Computed values

compound & symmetry & case & functional & remark & result \\
\hline
orthorhombic ZnSiN2 & - & Mg_Zn, substitution level 1/8 & HSE06 & - & theoretical widest gap near the Fermi level 4.843 eV; theoretical gap between filled and empty levels 4.843 eV \\
Pt3Se4Te2 & R3 & - & HSE06+D3(BJ) & - & density of states within about 0.4 eV of the Fermi level 0.210 states/eV per atom \\
ordered Mg0.5Zn0.5Ni2 & F-43m & Ni_Zn^{0}, 24-atom supercell & PBEsol & - & density of states within about 0.4 eV of the Fermi level 1.050 states/eV per atom \\
In4Ga4P3As5 & Pm & neutral As-on-In antisite (site 4 of 4), 32-atom cell & r²SCAN+D3(BJ)-ATM+SOC & - & theoretical widest gap near the Fermi level 0.535 eV; theoretical gap between filled and empty levels 0.535 eV \\
Cs2PdNiH6 (cesium palladium nickel hydride) & P-3m1 & - & PET-OMat-S (machine-learned potential) & - & volume 17 Å³/atom \\
BaSr2Au3Zn6Ga3 & Fmm2 & - & MACE-MPA-0 (machine-learned potential) & - & shear modulus (Hill average) 18.31 GPa; Young's modulus (Hill average) 49.03 GPa; highest zone-centre vibration of the computed cell 157.0 cm⁻¹; Poisson's ratio (Hill average) 0.339; longitudinal speed of sound in a polycrystal 3.159 km/s; transverse speed of sound in a polycrystal 1.559 km/s \\
In2Ga3As2Sb3 & Imm2 & (100) facet, t_film = 4.3 Å & HSE06 & doubtful: it includes the strain energy of another functional's geometry & surface energy 0.4 J/m2 \\
Na2BaSiSe4 & I-42m & - & HSE03 & - & theoretical widest gap near the Fermi level 2.967 eV; theoretical gap between filled and empty levels 2.967 eV \\
TiWP2 (titanium tungsten phosphide) & P-3m1 & (10-10) facet, t_film = 11.0 Å & TM & - & work function 4.6 eV \\
intermetallic TaCoNi2 & I-4m2 & (100) facet, t_film = 7.2 Å & PBEsol & - & density of states within about 0.2 eV of the Fermi level 1.140 states/eV per atom \\
intermetallic V7Co6 & - & (10-11) film, ~8 Å thick, outermost Co replaced by Ni & BEEF-vdW & doubtful: the cells may differ in a second way, such as a distortion that only some of them made, so their differences needn't come from the stated change & density of states within about 0.2 eV of the Fermi level 1.325 states/eV per atom; spin polarisation near the Fermi level -8.80 %; largest spin moment on one atom 1.332 μB \\
Ga7PAs2Sb4 & Imm2 & - & CAM-B3LYP & - & theoretical widest gap near the Fermi level 2.975 eV; theoretical gap between filled and empty levels 2.975 eV \\
La8Ir3Te4Se & R-3m & - & r2SCAN & - & lattice constant a 8.698 Å; lattice constant c 22.76 Å \\
Ni3P (nickel phosphide) & Cmcm & (001) facet, t_film = 16.4 Å & r²SCAN+rVV10 & - & surface energy 2.5 J/m2 \\
MoAl & Fd-3m & (110) surface, 8.7 Å film & HSEsol & doubtful: it includes the strain energy of another functional's geometry & surface energy 2.4 J/m2 \\
GaAl5Sb6 & Pmm2 & neutral Al-on-Ga antisite, 48-atom cell, from the pure elements & LDA & doubtful: it includes the strain energy of another functional's geometry & formation energy -0.1 eV \\